A nickel-on-silver substitution (Ni_Ag) (site 2 of 2) in Ba2Ag2Se3 [P-1, #2] (1 of 8 replaced) was studied in HSE06, where its substitution energy equals 0.06 eV.
Bi substituting for Sb in Al2AsSb [R-3m] (1 in 13) was studied in PET-MAD-S 1.6 (machine-learned potential), where its substitution energy equals 0.34 eV.
Within HSE06, an antimony-on-silicon substitution (Sb_Si) in Na4MgSi2Se6 [C2, #5] (1 of 4 replaced) (remark: doubtful: it includes the strain energy of another functional's geometry) is found to have a substitution energy of 2.38 eV.
Within HSE06, a chromium-on-bismuth substitution (Cr_Bi) in rhombohedral double perovskite Ba2BiTaO6 (1 of 4 replaced) is found to have a substitution energy of -2.43 eV.
A palladium-on-platinum substitution (Pd_Pt) (next to 3 Ca, 3 In, 1 La and 4 Pt) in CaLaPt4In2 [P-6m2, #187] (1 of 16 replaced) was studied in HSE06, where its substitution energy equals 0.03 eV.
Within PET-OMAD-S (machine-learned potential), Se substituting for P in In4PAs2Sb [P-4m2] (1 in 4) is found to have a substitution energy of -0.58 eV.
Within PBEsol, a germanium-on-antimony substitution (Ge_Sb) (4-fold site) in BaPdAgSb2 [Cmme, #67] (1 of 12 replaced) is found to have a substitution energy of 0.32 eV.
A zinc-on-gallium substitution (Zn_Ga) (next to 1 Fe and 10 Ga) in MnFeGa12 [Amm2, #38] (1 of 24 replaced) was studied in AM05 (remark: doubtful: it includes the strain energy of another functional's geometry), where its substitution energy equals -0.20 eV.
A phosphorus-on-tellurium substitution (P_Te) in In3SbTe2 [P-3m1, #164] (1 of 8 replaced) was studied in r2SCAN, where its substitution energy equals 0.87 eV.
A tungsten-on-scandium substitution (W_Sc) in ScCo [Pm-3m, #221] (1 of 16 replaced) was studied in PET-OMat-S+D3(BJ) (machine-learned potential), where its substitution energy equals 0.92 eV.
Within r2SCAN, a calcium-on-tin substitution (Ca_Sn) in SnS2 [I41/amd, #141] (1 of 8 replaced) is found to have a substitution energy of -0.55 eV.
Substitutional chromium (Cr_Ge) (site 1 of 2) in ST12 Ge (1 of 48 replaced) was studied in r2SCAN, where its substitution energy equals 1.83 eV.
Co substituting for Ni (4-fold site) in AuNi5Te8 [I-4m2] (1 in 10) was studied in HSE06, where its substitution energy equals 1.18 eV.
Ru substituting for Co in RhCoAl2 [Fm-3m] (1 in 8) was studied in mBEEF (remark: doubtful: it includes the strain energy of another functional's geometry), where its substitution energy equals -0.77 eV.
A germanium-on-gallium substitution (Ge_Ga) (site 3 of 3) in Ca2Cu3ZnGa4 [P-4m2, #115] (1 of 16 replaced) was studied in PBEsol, where its substitution energy equals -0.36 eV.
Within MACE-MPA-0 (machine-learned potential), a selenium-on-sulfur substitution (Se_S) (site 4 of 6) in CdS [Cm, #8] (1 of 24 replaced) is found to have a substitution energy of 0.07 eV.
Within r²SCAN+SOC, a tantalum-on-titanium substitution (Ta_Ti) in TiRh4Zn2Al [P4/mmm, #123] (1 of 4 replaced) is found to have a substitution energy of 0.52 eV.
Within r²SCAN+rVV10, a silver-on-nickel substitution (Ag_Ni) (8-fold site) in Ni3Sb2As2 [P21/c, #14] (1 of 12 replaced) (remark: doubtful: it includes the strain energy of another functional's geometry) is found to have a substitution energy of 1.67 eV.
Within PBEsol, a carbon-on-nitrogen substitution (C_N) in Sr4N2BrI [R-3m, #166] (1 of 8 replaced) is found to have a substitution energy of 3.87 eV.
Os substituting for Re (site 2 of 3) in Cs4Re6Se13 [C2/c] (1 in 12) was studied in SCAN (remark: doubtful: it includes the strain energy of another functional's geometry), where its substitution energy equals 1.23 eV.
A bromine-on-sulfur substitution (Br_S) (site 2 of 3) in wurtzite-stannite Cu2ZnGeS4 [Pmn21, #31] (1 of 16 replaced) was studied in PET-OMat-S (machine-learned potential), where its substitution energy equals 0.87 eV.
Within TM, Mn substituting for Al (6-fold site) in delta-Al3Ni2 [P-3m1] (1 in 18) (remark: doubtful: it includes the strain energy of another functional's geometry) is found to have a substitution energy of 1.52 eV.
Within r2SCAN, a manganese-on-iron substitution (Mn_Fe) in ScFe4Ga [F-43m, #216] (1 of 16 replaced) is found to have a substitution energy of 0.18 eV.
A chlorine-on-fluorine substitution (Cl_F) (site 3 of 3) in Mg2AgF5 [Cmcm, #63] (1 of 30 replaced) was studied in LDA (remark: doubtful: it includes the strain energy of another functional's geometry), where its substitution energy equals 2.21 eV.
Within PET-OMat-S (machine-learned potential), a manganese-on-iron substitution (Mn_Fe) in FeIr7 [I4/mmm, #139] (1 of 4 replaced) is found to have a substitution energy of -0.55 eV.
Within LDA, Si substituting for Ga (site 3 of 3) in InGa5As6 [P-4m2] (1 in 20) (remark: doubtful: it includes the strain energy of another functional's geometry) is found to have a substitution energy of 1.20 eV.
Within optB88-vdW, a germanium-on-bismuth substitution (Ge_Bi) (site 2 of 2) in Sr2Bi2O5 [P21/m, #11] (1 of 8 replaced) (remark: doubtful: it includes the strain energy of another functional's geometry) is found to have a substitution energy of -0.60 eV.
A tungsten-on-gold substitution (W_Au) in L12-ordered Au3Cu (1 of 24 replaced) was studied in MACE-MPA-0 (machine-learned potential), where its substitution energy equals 2.01 eV.
Within HSE06, a sulfur-on-nitrogen substitution (S_N) (site 2 of 2) in Ga7N2P3As2 [P1, #1] (1 of 4 replaced) (remark: doubtful) is found to have a substitution energy of -0.66 eV.
Within r2SCAN, Co substituting for Pt in PtZn3 [Pmmn] (1 in 8) is found to have a substitution energy of 1.82 eV.
An antimony-on-sulfur substitution (Sb_S) (site 2 of 2) in Hf2TaS4Se2 [P-3m1, #164] (1 of 16 replaced) was studied in PET-OMat-S (machine-learned potential) (remark: doubtful: it includes the strain energy of another functional's geometry), where its substitution energy equals 3.05 eV.
Within r2SCAN, a niobium-on-tungsten substitution (Nb_W) in a sheet of WMoSSe3 (1 of 6 replaced) is found to have a substitution energy of -0.85 eV.